* dissociation of aqueous [Mg(NH2OH)(H2O)5]²⁺ into [Mg(NH2OH)(OH)(H2O)4]⁺ and H⁺, ligand, in any protonation state: hydroxylamine: PBE0-D3(BJ)/SMD//B3LYP-D4 with 12 explicit outer waters (remark: the same calculation in ωB97M-V/SMD missed its lab check; the method's mean absolute error on like measurements is 2.2 log units) −log Ka at 25 °C 6.7
* loss of H⁺ from [CeF4(H2O)2]⁻ to give [CeF4(OH)(H2O)]²⁻ in aqueous solution: LC-ωPBE-D3(BJ)/SMD//B3LYP-D4 with no outer waters and a literature proton hydration energy (remark: the same calculation in ωB97M-V/SMD missed its lab check; the method's mean absolute error on like measurements is 4.1 log units) −log Ka at 25 °C 17.9
* aqueous acid–base equilibrium [WO2Cl(OH)(H2O)2] ⇌ H⁺ + [WO2Cl(OH)2(H2O)]⁻: LC-ωPBE-D3(BJ)/SMD//B3LYP-D4 with no outer waters and a literature proton hydration energy (remark: the same calculation in ωB97M-V/SMD missed its lab check; the method's mean absolute error on like measurements is 4.1 log units) −log Ka at 25 °C 0.6
* formation of [Cu(C6H4N3)(H2O)4]⁺(aq) from [Cu(C6H5N3)(H2O)5]²⁺(aq) with release of H⁺ and H2O into solution, ligand, in any protonation state: benzotriazole: r2SCAN-D4/SMD//B3LYP-D4 with 12 explicit outer waters (remark: the same calculation in ωB97M-V/SMD missed its lab check; the method's mean absolute error on like measurements is 2.6 log units) −log Ka at 25 °C 0.2